* L21 ErCu2In: r2SCAN occupation n_5p per In atom 2.7, occupied In 5p band center relative to the Fermi level -2.69 eV
* intermetallic Sc$_2$Au$_4$ZnAl in No. 166: r2SCAN occupation n_3d per Sc atom 2.0, occupied Sc 3d band center relative to the Fermi level -2.72 eV, occupation n_5d per Au atom 9.6, occupied Au 5d band center relative to the Fermi level -5.24 eV, occupation n_3d per Zn atom 10, occupied Zn 3d band center relative to the Fermi level -7.59 eV
* C12H16N2NiO8 in P-1: r²SCAN+rVV10 occupation n_2p per C atom 2.5, C 2p-band center vs. VBM (occupied states) -5.50 eV, occupation n_2p per O atom 4.9, O 2p-band center vs. VBM (occupied states) -4.26 eV
* Cs2RbTaTe4 in I-42m: r²SCAN+rVV10 occupation n_5s per Te atom 1.8, Te 5s-band center vs. VBM (occupied states) -9.86 eV, occupation n_5p per Te atom 4.8, Te 5p-band center vs. VBM (occupied states) -1.22 eV
* Pt$_3$InSb$_2$ (platinum indium antimonide) in No. 63: r2SCAN occupation n_5s per Sb atom 1.7, occupied Sb 5s band center relative to the Fermi level -9.98 eV, occupation n_5p per Sb atom 3.2, occupied Sb 5p band center relative to the Fermi level -4.32 eV
* Ta6Cu8Be15 in Fm-3m: r2SCAN occupation n_5d per Ta atom 3.9, occupied Ta 5d band center relative to the Fermi level -2.26 eV, occupation n_3d per Cu atom 9.6, occupied Cu 3d band center relative to the Fermi level -3.85 eV
* intermetallic YPd$_4$Cu$_3$ in No. 123: r2SCAN occupation n_4d per Y atom 2.1, occupied Y 4d band center relative to the Fermi level -2.92 eV, occupation n_4d per Pd atom 9.4, occupied Pd 4d band center relative to the Fermi level -2.81 eV, occupation n_3d per Cu atom 9.8, occupied Cu 3d band center relative to the Fermi level -2.24 eV
* LiTl2HgCl5 in Cmc21: r²SCAN+rVV10 occupation n_6s per Tl atom 1.9, Tl 6s-band center vs. VBM (occupied states) -3.14 eV, occupation n_6p per Tl atom 0.8, occupation n_5d per Hg atom 10, Hg 5d-band center vs. VBM (occupied states) -5.95 eV, occupation n_3p per Cl atom 5.5
* KGaGeS$_4$ in No. 4: r²SCAN+rVV10 occupation n_3p per K atom 6.0, K 3p-band center vs. VBM (occupied states) -12.65 eV, occupation n_4s per Ga atom 0.9, Ga 4s-band center vs. VBM (occupied states) -7.15 eV, occupation n_4p per Ga atom 1.7, occupation n_4s per Ge atom 1.2
* PbInI2Cl in Cmcm: r²SCAN+rVV10 occupation n_6s per Pb atom 2.0, Pb 6s-band center vs. VBM (occupied states) -7.11 eV, occupation n_6p per Pb atom 1.5, occupation n_5s per In atom 2.0, In 5s-band center vs. VBM (occupied states) -2.41 eV, occupation n_5p per In atom 0.9
* V$_4$GaC$_2$ (vanadium gallium carbide) in No. 63: r2SCAN occupation n_3d per V atom 3.9, occupied V 3d band center relative to the Fermi level -2.55 eV, occupation n_4s per Ga atom 1.2, occupied Ga 4s band center relative to the Fermi level -7.35 eV, occupation n_4p per Ga atom 2.5, occupied Ga 4p band center relative to the Fermi level -3.13 eV
* La$_5$InSe$_8$ (lanthanum indium selenide) in No. 82: r²SCAN+rVV10 occupation n_5d per La atom 1.8, occupation n_4f per La atom 0.2, La 4f-band center vs. VBM (occupied states) -2.18 eV, occupation n_5s per In atom 1.8, In 5s-band center vs. VBM (occupied states) -2.91 eV, occupation n_5p per In atom 1.1
* Bi$_2$CuScSe$_5$ (bismuth copper scandium selenide) in No. 36: r²SCAN+rVV10 occupation n_6s per Bi atom 1.9, Bi 6s-band center vs. VBM (occupied states) -10.95 eV, occupation n_6p per Bi atom 2.3, occupation n_3d per Cu atom 9.7, Cu 3d-band center vs. VBM (occupied states) -2.09 eV, occupation n_3d per Sc atom 1.7
* SrThBr$_6$ (strontium thorium bromide) in No. 51: r²SCAN+rVV10 occupation n_6d per Th atom 2.1, occupation n_5f per Th atom 0.6, Th 5f-band center vs. VBM (occupied states) -1.79 eV, occupation n_4p per Br atom 5.4, Br 4p-band center vs. VBM (occupied states) -1.83 eV
* intermetallic SrAgGaSn$_2$ in No. 119: r2SCAN occupation n_5s per Sn atom 1.4, occupied Sn 5s band center relative to the Fermi level -7.91 eV, occupation n_5p per Sn atom 3.2, occupied Sn 5p band center relative to the Fermi level -3.02 eV
* C$_{10}$H$_8$Cl$_3$NOS in No. 2: r²SCAN+rVV10 occupation n_2p per C atom 2.7, C 2p-band center vs. VBM (occupied states) -5.04 eV, occupation n_1s per H atom 0.7, H 1s-band center vs. VBM (occupied states) -5.60 eV, occupation n_2p per O atom 4.6, O 2p-band center vs. VBM (occupied states) -3.30 eV
* Au$_3$Ge$_2$Sb$_2$ in No. 2: r2SCAN occupation n_5s per Sb atom 1.8, occupied Sb 5s band center relative to the Fermi level -9.21 eV, occupation n_5p per Sb atom 3.3, occupied Sb 5p band center relative to the Fermi level -3.29 eV
* intermetallic Pd$_7$Cu$_2$Au$_3$ in No. 69: r2SCAN occupation n_4d per Pd atom 9.4, occupied Pd 4d band center relative to the Fermi level -2.28 eV, occupation n_3d per Cu atom 9.8, occupied Cu 3d band center relative to the Fermi level -1.96 eV, occupation n_5d per Au atom 9.7, occupied Au 5d band center relative to the Fermi level -4.14 eV
* BaMnAgP in P4/nmm: r2SCAN occupation n_5p per Ba atom 6.0, occupied Ba 5p band center relative to the Fermi level -14.49 eV, occupation n_3d per Mn atom 5.6, occupied Mn 3d band center relative to the Fermi level -3.67 eV, occupation n_4d per Ag atom 9.9, occupied Ag 4d band center relative to the Fermi level -4.88 eV
* intermetallic NiPtAu$_2$Sn$_6$ in No. 14: r2SCAN occupation n_3d per Ni atom 8.9, occupied Ni 3d band center relative to the Fermi level -2.17 eV, occupation n_5d per Pt atom 9.0, occupied Pt 5d band center relative to the Fermi level -3.75 eV, occupation n_5d per Au atom 9.6, occupied Au 5d band center relative to the Fermi level -5.08 eV
* Sn$_3$(PO$_4$)F$_3$ in No. 146: r2SCAN occupation n_2p per O atom 5.0, O 2p-band center vs. VBM (occupied states) -3.51 eV, occupation n_2p per F atom 5.6, F 2p-band center vs. VBM (occupied states) -4.09 eV
* V$_4$Pt$_2$CN in No. 164: r2SCAN occupation n_3d per V atom 3.8, occupied V 3d band center relative to the Fermi level -2.79 eV, occupation n_5d per Pt atom 8.9, occupied Pt 5d band center relative to the Fermi level -3.92 eV, occupation n_2p per C atom 3.3, occupied C 2p band center relative to the Fermi level -4.75 eV
* intermetallic ZrIr$_4$Zn$_2$Sn in No. 123: r2SCAN occupation n_4d per Zr atom 3.1, occupied Zr 4d band center relative to the Fermi level -3.45 eV, occupation n_5d per Ir atom 8.3, occupied Ir 5d band center relative to the Fermi level -2.92 eV, occupation n_3d per Zn atom 10, occupied Zn 3d band center relative to the Fermi level -7.46 eV
* CdAl$_2$Te$_3$Se in No. 1: r²SCAN+rVV10 occupation n_4d per Cd atom 10, Cd 4d-band center vs. VBM (occupied states) -8.14 eV, occupation n_3p per Al atom 1.8, occupation n_5s per Te atom 1.7, Te 5s-band center vs. VBM (occupied states) -10.58 eV, occupation n_5p per Te atom 4.6
* triiron aluminide in No. 194: r2SCAN occupation n_3d per Fe atom 6.8, occupied Fe 3d band center relative to the Fermi level -2.66 eV, occupation n_3p per Al atom 2.7, occupied Al 3p band center relative to the Fermi level -3.72 eV
* intermetallic BaIn$_2$Al$_2$ in No. 139: r2SCAN occupation n_5p per Ba atom 5.9, occupied Ba 5p band center relative to the Fermi level -13.96 eV, occupation n_5s per In atom 1.1, occupied In 5s band center relative to the Fermi level -5.66 eV, occupation n_5p per In atom 2.2, occupied In 5p band center relative to the Fermi level -3.06 eV
* NH4CuPO4·H2O in P21/c: r²SCAN+U+rVV10 occupation n_3p per P atom 1.1, P 3p-band center vs. VBM (occupied states) -4.88 eV, occupation n_2p per O atom 5.1, O 2p-band center vs. VBM (occupied states) -3.04 eV
* intermetallic Mg$_5$HfIn$_6$ in No. 71: r2SCAN occupation n_5d per Hf atom 3.4, occupied Hf 5d band center relative to the Fermi level -1.87 eV, occupation n_5s per In atom 1.3, occupied In 5s band center relative to the Fermi level -5.70 eV, occupation n_5p per In atom 2.7, occupied In 5p band center relative to the Fermi level -3.07 eV
* intermetallic Y$_2$Pt$_4$ZnSn$_3$ in No. 115: r2SCAN occupation n_5s per Sn atom 1.4, occupied Sn 5s band center relative to the Fermi level -8.37 eV, occupation n_5p per Sn atom 3.0, occupied Sn 5p band center relative to the Fermi level -3.69 eV
* Mg14ZnNiO16 in P4/mmm: r²SCAN+U occupation n_3d per Zn atom 9.9, Zn 3d-band center vs. VBM (occupied states) -4.54 eV, occupation n_3d per Ni atom 8.2, Ni 3d-band center vs. VBM (occupied states) -2.58 eV, occupation n_2p per O atom 5.5, O 2p-band center vs. VBM (occupied states) -2.46 eV
* TlGa5I6 in C2/m: r²SCAN+rVV10 occupation n_5p per I atom 5.1, I 5p-band center vs. VBM (occupied states) -2.70 eV
* AgScSnSeS$_2$ in No. 63: r2SCAN occupation n_4p per Se atom 4.6, Se 4p-band center vs. VBM (occupied states) -3.23 eV, occupation n_3p per S atom 4.8, S 3p-band center vs. VBM (occupied states) -2.40 eV